Simulation summary

- Si–Si bond rupture in aqueous medium with HF as the etching species (silicon represented by the cluster SiH(SiH3)2–SiH3), +1 explicit H2O, [etchant] = 1 M, associative route: ωB97M-V/C-PCM//B3LYP-D4 (remark: this method missed its lab check; the change with temperature is unreliable) log10 of the pseudo-first-order Eyring rate constant per bond in s⁻¹ at 80 °C and 1 mol/L etchant -16.0
- N diffusion along the coincidence interface of Ru(0001) with TiN(001), matched at 16:11 surface cells, rotated by 4.3°, TiN strained by 3.1% and -0.2%: RPBE (remark: the same calculation in r2SCAN missed its lab check; an idealized interface) E_m of interstitial N along [2-1-10] 1.29 eV, E_m of interstitial N along [01-10] 1.29 eV
- the reaction MoH2Cp2* → MoH2(Cp)* + (Cp)* on Si-terminated tetragonal MoSi2(112) precovered with 3.0 (Cp) per nm², 1.65 nm² cell: rev-vdW-DF2 (remark: this method missed its lab check on clean surfaces' barriers; the saddle has no imaginary mode on a rigid slab; the search may have missed a lower arrangement of the layer; a lower path may have been missed; DFT didn't follow the whole path) E_a from the adsorbed reactant 1.89 eV, E_a,app (from the gas-phase reactant) 0.99 eV
- S at the coincidence-site interface formed by Ir(111) and wurtzite-type AlN(000-1) with N termination, areal solute density 1/0.77 nm⁻², commensurate 4:3 surface cells, θ = 30°, ε(AlN) = 1%, 1%: RPBE (remark: not checked against measurements; an idealized interface, with no sites tried inside the AlN) E_seg at the most favorable segregation site, relative to a substitutional site in bulk Ir (negative if bound) -2.12 eV
- the aqueous reaction Si(OH)2(CH3)(OSiH3) + S(O)2(OH)(OOH) → Si(OH)2(OCH3)(OSiH3) + H2SO4, undissociated molecules at 1 mol/L in pure water, no explicit solvent: ωB97M-V/C-PCM//B3LYP-D4 (remark: checked against only a few measurements) free energy of reaction ΔG_r (T = 25 °C) -349.8 kJ mol⁻¹
- a single Ru adatom at a close-packed step of Pd(100): transition-state theory on RPBE with PBEsol's prefactor (remark: the same calculation in r2SCAN+rVV10 missed its lab check on barriers; the adatom is metastable, as it's lower once it enters or rearranges the surface; the slab's magnetism may be an artefact; the prefactor is assumed, and may be tenfold off) interlayer mass-transport rate per path, exchange mechanism, downward, at 25 °C 1.3e+07 s⁻¹, interlayer mass-transport rate per path, exchange mechanism, downward, at 100 °C 1.6e+08 s⁻¹, interlayer mass-transport rate per path, exchange mechanism, downward, at 250 °C 2.7e+09 s⁻¹, interlayer mass-transport rate per path, exchange mechanism, downward, at 400 °C 1.3e+10 s⁻¹
- GaF3(01-12) at its sixfold site, reaction Ga(OCH3)2* + F* + Si(CH3)3(OCH3)(g) → Ga(OCH3)3* + SiF(CH3)3(g) at a top Ga atom (originally bonded to 6 F), 2.01 nm² cell: rev-vdW-DF2//r2SCAN+rVV10 (remark: not checked against measurements; a state may be metastable) reaction energy ΔE for taking up the ligand -0.16 eV
- reaction 1/2 [RuCl2(CO)3]2(g) + 5/3 Al(C2H5)3(g) → RuAl(s) + 2/3 AlCl3(g) + 5 C2H4(g) + 3 CO(g) + 5/2 H2(g): CCSD(T) with measured sublimation enthalpies and rev-vdW-DF2's formation energy of the solid ΔH(298 K) of reaction 2.54 eV
- transition state of the gas-phase protolysis Pt(CH3)3Cp + CH3C(O)OH → Pt(CH3C(O)O)(CH3)2Cp + CH4, on the singlet potential energy surface: ωB97X-D3(BJ) breaking Pt–C bond length 2.29 Å, Pt-C Mayer bond order (breaking bond) 0.47, breaking H–O bond length 1.26 Å, H-O Mayer bond order (breaking bond) 0.42, d(Pt–O) of the forming bond 2.18 Å, MBO of the forming Pt–O bond 0.36
- dissociation of adsorbed CHNH2 into CHNH* and H* on Si-terminated Mo5Si3(110): harmonic transition-state theory on optB88-vdW//rev-vdW-DF2 (remark: the same calculation in rev-vdW-DF2 missed its lab check on barriers) log10 of the forward rate coefficient in s⁻¹ at 200 °C 2.3, log10 of the forward rate coefficient in s⁻¹ at 300 °C 4.3, log10 of the forward rate coefficient in s⁻¹ at 400 °C 5.7, lg(k_rev/s⁻¹) at 300 °C, site-normalised, unit coverages -0.7
- t-phase Hf0.75Zr0.25O2 (space group P42/nmc) with 3.12 cation% Ti, fully relaxed, single Hf23Zr8TiO64 SQS: r2SCAN+rVV10 (remark: this method missed its lab check) energy difference from the polar Pca2_1 phase, E − E(Pca2_1) 59.0 meV per formula unit
- interstitial H near the interface of SiO2 on relaxed Si0.75Ge0.25(001), within amorphous SiO2, 5.8 Å off interface 2, attached to 1 O in charge state q = +1, to 1 Si in charge state q = -1: TASK (remark: one site in one model; its depth differs with its charge; the same calculation in HSE06 missed its lab check) trap energy E_T − E_V for the +1/-1 transition, with respect to the Si0.75Ge0.25 valence band 0.11 eV
- amorphous oxide with a metal composition of In:Ga:Zn = 2:1:2, O atom (of a hydroxyl; neighbours Ga at 1.96 Å (which has 5 O), In at 2.26 Å (6 O), In at 2.26 Å (6 O); H at 1.004 Å; 1.0 Å from the defect) at interstitial H (charge +1; as a hydroxyl; nearest metals Ga at 2.5 Å, Ga at 2.5 Å, Zn at 2.6 Å, In at 2.7 Å and In at 2.7 Å): DFT (r2SCAN) (remark: not checked against measurements; a learned potential made the glass; includes a lasting rearrangement of the glass; without the cell's charged background, about 0.2 eV higher per unit of positive charge; with the core hole its sign may differ) initial-state O 1s core-level shift (CLS) from the mean O binding energy in the defect-free film 1.06 eV, initial-state O 1s core-level binding energy shift relative to the same atom in the defect-free structure 1.32 eV
- adsorbed RhCl3 on RhAl(110) (mixed Al/Rh termination, H precoverage 11.9 nm⁻²), supercell area of 1.01 nm²: rev-vdW-DF2 (remark: it may split as it lands) d(Rh_ads–Al_surf), shortest 2.48 Å, shortest adsorbate-surface Rh-Rh bond length 2.77 Å, d(Cl_ads–Al_surf), shortest 2.36 Å, maximum Rh-Cl bond length within the adsorbate 2.60 Å
- GaN(0001) with 75% OH and 25% H2O on the top-layer Ga sites, Si atom (in Cl5Si2; bonded to 2 Cl and Si, and to O of the surface) of the adsorbed product of the step O-H* + Si2Cl6 → O-Si(SiCl3)Cl2* + HCl (SiCl3 = trichlorosilyl), adsorption density 0.95 nm⁻²: r2SCAN ΔSCF on r2SCAN+rVV10 geometries (remark: its lab check passed, but had no case like this; the slab has an unscreened polarization field; the surface is metastable, as it has a lower form; the slab's own field lowers the top's lines by roughly 0.2 eV against the substrate's; the product may have lower forms) Si 2p3/2 BE (vs. E_vac of the adsorbate-free surface, one-point calibration to experiment) 107.16 eV
- 6-cation-layer rutile (P42/mnm) TiO2(110) slab in vacuum, bare 2×1 supercell of 38 Å² with 2 Ga substituting for Ti and 1 O vacancy, dopants in cation layer 2 from the surface: r2SCAN on r2SCAN+rVV10 geometries (remark: the same calculation in r2SCAN+rVV10 missed its lab check) E_seg of Ga from mid-film, negative = favorable 0.050 eV per Ga
- hydroxylated anatase-phase TiO2 (001), terminal OH site density 4.7 per nm², reaction O-Ti(C5Me5)(OMe)2* + H2O → O-Ti(C5Me5)(OH)(OMe)* + MeOH (co-reactant's ligand exchange; following O-H* + Ti(C5Me5)(OMe)3 → O-Ti(C5Me5)(OMe)2* + MeOH; the grafted Ti is bonded to one O of the surface), 1.28 nm² supercell: RPBE//r2SCAN+rVV10 (remark: r2SCAN+rVV10 missed its lab check on barriers) activation energy from the adsorbed state 0.81 eV, transition state energy with respect to the isolated reactants 0.69 eV, barrier for the back reaction of the adsorbed products -0.04 eV, energetic span δE, max(E_j − E_i) with state j after state i, desorption included 0.84 eV
- 3C-SiC [F-43m], O on C's site next to P on Si's site, 3C polytype, charge +1, C3v symmetry, atom: the defect's P, with 3 C as neighbours: DFT (r2SCAN) on-site force constant along the stiffest axis (all other atoms fixed) 23.0 eV/Å², second-largest eigenvalue of the single-atom Hessian (all other atoms frozen) 22.4 eV/Å², smallest eigenvalue of the on-site force-constant matrix with all other atoms held fixed 15.2 eV/Å²
- bare Mo(110), N atom (bonded to 2 C and Si, and to Mo of the surface) of intact adsorbed SiH2(NMe2)2, coverage 0.89 per nm²: r2SCAN ΔSCF on r2SCAN+rVV10 geometries (remark: its lab check passed, but had no case like this) N 1s core-level binding energy relative to E_F (calibrated against one experimental peak) 398.87 eV
- interstitial H in the near-interface region of the Al2O3/In0.5Ga0.5As(110) system, 0.1 Å into the amorphous Al2O3 from interface 2, the lower (110) face of In0.5Ga0.5As against Al2O3, bonded to 1 As at charge +1, bonded to 1 As at charge -1: HISS (remark: one site in one model; not converged with the cell's size; the same calculation in HSE06 missed its lab check) trap energy E_T − E_V for the +1/-1 transition, with respect to the In0.5Ga0.5As valence band 0.54 eV
- H-covered (0001) surface of AlN, reaction GaCl(g) + H* → GaHCl* (insertion in a surface bond) at a surface Al atom, three out of four top-layer atoms carry H, 1.00 nm² simulation cell: HSE06-D3(BJ)//r2SCAN+rVV10 (remark: not checked against measurements; a lower path may exist; other bonds change too) E_a from the start of the path 2.63 eV, transition state energy with respect to the isolated reactants -0.17 eV, E_a,rev 2.40 eV
- clean Nb(110), ordered monolayer of the thiol C4H10S (R-SH → RS* + ½ H2, R = butyl), surface density 5.21 molecules per nm², 2 in each cell: BEEF-vdW on rev-vdW-DF2 geometries (remark: not checked against measurements) average reaction energy per adsorbate (uncoated surface and gas as reference, negative = favourable) -2.39 eV, Φ_bare 4.69 eV
- hydroxylated m-HfO2(001) surface at a bridging OH coverage of 7.6 nm⁻², band of the O-H stretch of OH bonded to two Hf and Mo (one mode per cell) at the reacting site before the step O-H* + O-MoO2Cl* → (O)2MoO2* + HCl (earlier: MoO2Cl2 binds at O-H and loses Cl as HCl), 1.1 nm² surface cell: DFT-PBEsol (remark: not checked against measurements) out-of-plane IR intensity per cell 5.7 km/mol
- polar orthorhombic (Pca21) HfO2 with Tm on 6.25% of the cation sites and compensating vacancies on 1.56% of the O sites, stress-free, one quasi-random Hf30Tm2O63 cell, single domain, axis 1 the long one and 3 along the polarization as counted from fluorite: DFT (r2SCAN) (remark: not checked against measurements) d33 -1.5 pm/V, d31 -3.1 pm/V, d32 -1.8 pm/V, d15 -3.0 pm/V, d24 6.6 pm/V, effective d33,f of a film clamped by its substrate, along c -2.99 pm/V
- wurtzite AlN with Ca on 12.5% of the cation sites and Sn on 12.5% of the cation sites, stress-free, one quasi-random Al36Ca6Sn6N48 cell: HSE06 on r2SCAN+rVV10 geometries (remark: this method missed its lab check) computed band gap (counting any defect levels) 2.32 eV
- surface step AlH(CH3)2(ads) → AlH(CH3)(ads) + CH3(ads) on Al/Sc-terminated Al3Sc(111) with a preadsorbed acac coverage of 2.5 nm⁻², 2.03 nm² cell, acac: acetylacetonate: harmonic transition-state theory on optB88-vdW//rev-vdW-DF2 (remark: the same calculation in rev-vdW-DF2 missed its lab check on clean surfaces' barriers) log10 of the forward rate coefficient in s⁻¹ at 200 °C 8.3, log10 of the forward rate coefficient in s⁻¹ at 300 °C 9.0, log10 of the forward rate coefficient in s⁻¹ at 400 °C 9.5, lg(k_rev/s⁻¹) at 300 °C, site-normalised, unit coverages 4.9, log₁₀ of the reaction probability per gas-surface collision at 300 °C, without blocking by the layer 0.0
- magnesia, complex formed by Ti at the Mg position and an O vacancy, charge 0, spin 1, about C4v symmetry, nucleus: Ti with 5 O at 2.14 to 2.27 Å, part of the defect and with the most spin: PBEsol on HSE06 geometries integrated spin magnetization in the atom's Voronoi volume 1.551 electrons
- vanadium aluminium carbide [P63/mmc, hexagonal], vacancy-mediated Ag diffusion, occupying the Al lattice site, associated with a missing Al atom: PBEsol on r2SCAN geometries (remark: the same calculation in r2SCAN missed its lab check; diffusion in real samples may be far faster) diffusion activation energy at the equilibrium vacancy concentration, bulk Al reference 3.79 eV
- AlClI2 adsorbed on Al-terminated D023-ZrAl3(110): r2SCAN+rVV10//rev-vdW-DF2 (remark: the same calculation in rev-vdW-DF2 missed its lab check on binding energies; some starts fell apart, so it may be short-lived) Gibbs adsorption energy within the harmonic approximation at 200 °C and 10 Pa -1.25 eV, Gibbs adsorption energy within the harmonic approximation at 300 °C and 10 Pa -0.98 eV, Gibbs adsorption energy within the harmonic approximation at 400 °C and 10 Pa -0.71 eV
- glassy In2O3, In atom (with a share of the trapped electrons; neighbours O at 2.06, 2.14, 2.15, 2.24 and 2.28 Å; nearest metal In at 3.04 Å; 2.02 Å from the defect) at an O vacancy (charge 0; the missing O was bonded to 4 In; nearest metals In at 1.9 Å, In at 2.0 Å, In at 2.4 Å, In at 2.5 Å and In at 3.6 Å): DFT (r2SCAN) (remark: not checked against measurements; a learned potential made the glass; it may ionize in a larger cell; with the core hole its sign may differ) initial-state In 1s core-level shift (CLS) from the mean In binding energy in the defect-free film 0.01 eV, initial-state In 1s core-level binding energy shift relative to the same atom in the defect-free structure 0.31 eV
- W on Hf's site near the interface of monoclinic HfO2(001) on amorphous SiO2, 1.1 Å from interface 2 on the m-HfO2 side, 7-fold O-coordinated site: hybrid DFT (HSE06) (remark: one site in one model) net spin moment of the cell at charge 0 2 Bohr magnetons, minimum bond length at the W atom (W–O bond), charge state 0 1.920 Å, IAO atomic charge of W for the defect in charge state 0 1.63 e, max. Hirshfeld spin per atom (W, q = 0) 1.49 Bohr magnetons
- ruthenium monosilicide [Pm-3m, cubic], relaxed (110)[001] shear, constant hydrostatic P = 4 GPa, stress and strain measured from the pressurized state: DFT (r2SCAN) strain perpendicular to the slip plane at a shear strain of 1.4% 0.0 %, strain perpendicular to the slip plane at a shear strain of 3.5% 0.0 %, strain perpendicular to the slip plane at a shear strain of 7% 0.3 %, strain perpendicular to the slip plane at a shear strain of 10.5% 1.0 %